Calculated properties

hybrid DFT (HSE06) predicts that tungsten replacing silicon (WSi) in 4H-SiC (4H polytype, charge 0, spin 1, on the quasi-cubic site of Si, about C3v symmetry, nucleus: C with 4 Si at 1.88 to 1.89 Å, 4.34 Å from the atom with the most spin, mean of 6 alike) has a smallest-magnitude principal component of the carbon-13 HFC tensor of 1.73 MHz, a ¹³C hyperfine tensor eigenvalue with the second-largest absolute value of 1.85 MHz, a largest-magnitude principal value of the ¹³C hyperfine tensor of 2.79 MHz and a core-polarization correction to the ¹³C Fermi-contact hyperfine coupling of -0.13 MHz.